## Pt3TeSSe4 (space group P3)
rev-vdW-DF2 results
density of states within about 0.4 eV of the Fermi energy: 0.312 states/eV per atom

## SnAl₂Ag₉ (space group P4/mmm), neutral Sn-on-Al antisite, 24-atom simulation cell
HSE results
density of states within about 0.4 eV of the Fermi energy: 0.242 states/eV per atom